DFT results

HSE06 on r2SCAN geometries gives a Ga atom (with a share of the trapped electrons; neighbours O at 1.87, 1.89 and 1.93 Å; nearest metal In at 2.67 Å; 3.57 Å from the defect) at interstitial H (charge -1; as a hydroxyl; nearest metals Ga at 2.4 Å, In at 2.5 Å, Zn at 2.6 Å, In at 2.6 Å and Ga at 3.5 Å) in amorphous InGaZnO4 (cooled at 3 K/ps) (remark: such values missed their lab check; a learned potential made the glass; metals trap two of the electrons, and in HSE06 such forms are almost never as stable as charge +1; includes a lasting rearrangement of the glass) a quadrupole coupling C_Q of ⁷¹Ga of 16.1 MHz and a field-gradient asymmetry η of 0.65.
DFT-r2SCAN gives a Ga atom (with a share of the trapped electrons; neighbours O at 1.83, 1.89 and 1.97 Å; nearest metal Ga at 2.45 Å; 1.73 Å from the defect) at an O vacancy (charge 0; the missing O was bonded to 3 Ga; nearest metals Ga at 1.3 Å, Ga at 1.7 Å, Ga at 3.0 Å, Ga at 3.2 Å and Ga at 3.3 Å) in amorphous Ga2O3 (remark: such values missed their lab check; a learned potential made the glass; includes a lasting rearrangement of the glass) a quadrupole coupling C_Q of ⁷¹Ga of -33.5 MHz and a field-gradient asymmetry η of 0.24.